1. BaTiAs2 (P6_3/mmc): DFT-HSE06 density of states N(E) averaged over approximately E_F ± 0.2 eV 0.176 states/eV per atom, VRH shear modulus G 38.52 GPa, Hill Young's modulus E_H 97.11 GPa, elastic modulus C11 101.3 GPa, elastic modulus C12 43.77 GPa, elastic modulus C13 47.76 GPa
2. Ta3V (P2/m): PBEsol+DMFT largest local d moment surviving at long times in the paramagnet 0.598 Bohr magnetons, largest unscreened (instantaneous) d-shell local moment 1.970 Bohr magnetons, mass enhancement m*/m 1.231
3. NaAgF2 (P6_3/mmc): DFT-HSE06 (remark: doubtful: it includes the strain energy of another functional's geometry) enthalpy of formation -1.95 eV per atom
4. CuAuSn (I4/mmm), +0.5% biaxial strain in the (001) plane: DFT-HSE06 minimum optical phonon frequency ω_min at the Γ point (imaginary modes negative) 45.69 cm^-1